DFT results

Crystal & Space group & System & Functional & Result \\
\hline
Sr5P3F & P63/mcm & - & HSE06 + SOC & intrinsic a-axis thermopower at 900 K 518 uV/K; thermoelectric power of the undoped crystal parallel to the c axis at 900 K 473 uV/K \\
Au1 Ba2 Ge1 Si2 & Fmmm & gold-197 Mössbauer spectra & DFT-r2SCAN & gold quadrupole splitting Δ 4.56 mm/s; principal component of the electric field gradient at the gold site 41.9 ×10²¹ V/m²; η of the EFG at Au 0.40 \\